Simulation summary

| crystal | system | theory | remark | result |
|---|---|---|---|---|
| Si0.5Ge0.5(100)-(2×1):Cl surface with one Cl bonded to each dimer atom | one impact of a neutral 50 eV Ar atom, straight down the normal, aimed 1.58 Å off the Cl atom sitting 1.9 Å above the top and 1.82 Å off the Si atom sitting 2.5 Å below the top, slab at 0 K | r2SCAN molecular dynamics | the slab is thin for this impact; one trajectory, not a mean | maximum depth d_max of Ar below the topmost host atom (negative above it) 5.55 Å |
| α-quartz SiO2(0001) with 9.7 geminal silanols per nm² | one impact of a neutral 25 eV Ar atom, incident along the normal, on a line that passes 1.53 Å from O at the top and 1.77 Å from H 0.1 Å below the top, slab at 0 K | r2SCAN molecular dynamics | one trajectory, not a mean | maximum depth d_max of Ar below the topmost host atom (negative above it) 1.00 Å; minimum projectile–H distance along the trajectory 1.81 Å; minimum projectile–O distance along the trajectory 1.75 Å; minimum projectile–Si distance along the trajectory 1.92 Å |
| (110)-oriented Si slab with each top Si atom singly terminated by H | one impact of a neutral 25 eV Ar atom, polar angle 0°, aim 0.1 Å from highest Si, trajectory clearing H at 1.2 Å above the top by 0.91 Å and Si at the top by 0.10 Å, T_slab = 0 K | r2SCAN molecular dynamics | one trajectory, not a mean | maximum depth d_max of Ar below the topmost host atom (negative above it) -0.91 Å; minimum projectile–H distance along the trajectory 1.93 Å; minimum projectile–Si distance along the trajectory 1.56 Å; maximum E_recoil over all Si atoms of the slab 11.55 eV; maximum E_recoil over all H atoms of the slab 1.72 eV |